Task: estimate the r²SCAN result for Al$_{3}$Sr$_{2}$Ge$_{4}$ [Cmce].
Answer: volume 21.2 Å³/atom

Q: What does r²SCAN+rVV10 give for AuGeSb [C2]?
A: The interband ε2 (0.5 eV) is 11, the interband ε2 (0.75 eV) is 16, the interband ε2 (1 eV) is 16, the interband ε2 (1.25 eV) is 15, the interband ε2 (1.5 eV) is 17 and the interband ε2 (2 eV) is 39.